Simulation summary

rhombohedral SnBiSb₂ [R3m] by r²SCAN+rVV10 -> computed band gap 0.00 eV
Ag4AsPS6 [Cm] by TASK -> computed excess of the least direct gap over the band gap in TASK 0.00 eV
MgSi(BO3)2 [R-3] by r2SCAN -> magnetic moment 0.00 μB per atom
monoclinic Cs₃In₁₀Sb₇ [Cc], temperature: 300 by Boltzmann equation in r²SCAN+rVV10 -> mean width of the phonons, as a share of their frequency, in r2SCAN with dispersion forces at 300 K 6.2 %, share of the lattice thermal conductivity that is tunnelling between modes in r2SCAN with dispersion forces at 300 K 36 %
ErMn2H6 [F-43m], element: Mn by harmonic phonons (r²SCAN, with PBEsol+U's Born charges) -> root-mean-square displacement of Mn along one axis at 0 K by r2SCAN 0.0454 Å, root-mean-square displacement of Mn along one axis at 298 K by r2SCAN 0.088 Å
trigonal KYCd₂Te₄ [P-3m1], (01-12) slab by r²SCAN+rVV10 -> surface energy 0.44 J/m²
rock-salt ScN [Fm-3m], temperature: 300, bands: hse06, carriers: holes, doping: 19 by AMSET without the carriers' screening of phonons (r²SCAN's bands fitted to HSE06's, with spin-orbit coupling) -> Seebeck coefficient with 10¹⁹ holes per cm³ at 300 K by AMSET 230 μV/K, peak power factor with holes at 300 K by AMSET 20.7 μW/(cm K²), peak power factor with holes at 300 K by AMSET along the best axis 20.7 μW/(cm K²), ratio of the best axis's peak power factor with holes at 300 K by AMSET to the worst axis's at that doping 1.0, peak figure of merit with holes at 300 K for an assumed lattice 0.56
orthorhombic scandium digermanide [Cmcm] by r2SCAN -> density 5.72 g/cm³, energy above competing phases 20 meV/atom, cohesive energy 4.50 eV/atom, states at Fermi level 0.37 per eV per atom
AlTi2AsO8 [I-42d], (110) surface by r2SCAN -> ionization energy 7.44 eV
trigonal bismuth pyrotitanate [P3₁] by r²SCANh -> static dielectric constant 98.8; vs observed: Bi2Ti2O7 (Fd-3m): static permittivity = 104
monoclinic (NO)(CO₂)(BF₄) [Cm] by HSE06 -> computed band gap 4.46 eV
tetragonal Bi₂ZnO₄ [P4₂/mbc] by r²SCANh (remark: without LO-TO splitting) -> highest zone-center phonon 715 cm⁻¹
RbLuF4 [P21/c] by HSE06, on the structure from r²SCAN -> electronic permittivity in HSE06 2.10
cubic NaMg₆InS₈ [Fm-3m] by r2SCAN -> volume 18.3 Å³ per atom
rhombohedral NiSi(BO₃)₂ [R-3], temperature: 300, mass of: Ni, mass: 24.3 by Boltzmann equation in r²SCAN+U, with Ni's mass set to 24.3 (remark: without scattering by spins) -> lattice thermal conductivity along b at 300 K by the Boltzmann equation in r2SCAN+U, with one element's mass changed 35.51 W/(m K), lattice thermal conductivity along c at 300 K by the Boltzmann equation in r2SCAN+U, with one element's mass changed 21.52 W/(m K)
orthorhombic Y₂SnS₅ [Imm2] by r2SCAN -> magnetic moment 0.00 μB per atom